Computed values

Compound; Symmetry; System; Functional; Remark; Relaxed interlayer distance between layers 1 and 2 from the top [Å]; Relaxed interlayer distance between layers 2 and 3 from the top [Å]; Relaxed interlayer distance between layers 3 and 4 from the top [Å]
CuAl2; I4/mcm; free-standing 1.12 nm thick (101) film, 18 atomic layers, both faces Al-terminated and cut 0.34 Å above the next Cu layer, with 4.3 N atoms/nm² adsorbed in an ordered layer on the top face; r2SCAN; partly reconstructed from the ideal cut; 0.265; 0.151; 1.418